Computed values

a mean-field microkinetic model on RPBE//rev-vdW-DF2 (worse than guessing on published processes) run on three-pulse thermal ALD process for Mo3Si with MoBr4 first, SiHCl3 second and H2 third on Si-terminated Mo3Si(110), doses: 10 Pa for 2 s then 100 Pa for 10 s then 100 Pa for 10 s, with 5 s purges (remark: this model missed its lab check; growth from the precursor alone may be false; self-limited growth, off the film's composition; the amount may depend on the film's assumed reach) finished: net Mo deposition per ALD cycle at 200 °C = 0.25 atoms/nm², net Si deposition per ALD cycle at 200 °C = 0.15 atoms/nm²
a mean-field microkinetic model on optB88-vdW//rev-vdW-DF2 (worse than guessing on published processes) run on thermally activated ALD of molybdenum on Mo(321) with [MoH2(η5-C5H5)2] in the first half-cycle and H2O in the second, doses: 10 Pa for 2 s then 100 Pa for 10 s, with 5 s purges (remark: this model missed its lab check; every site acts as a step edge in the model; the precursor already loosens a ligand as it lands; the model has no sink for the precursor's carbon, so any that stays limits growth; saturation is unsure, as dense layers rebuild the surface; self-limited growth) finished: net Mo deposition per ALD cycle at 400 °C = 1.8 atoms/nm²